Calculated properties

crystal & space group & theory & calculated widest gap near the Fermi level [eV] & calculated gap between filled and empty levels [eV] \\
\hline
Mg3MnO4 & Cmmm & GGA-PBEsol & 1.394 & 1.394 \\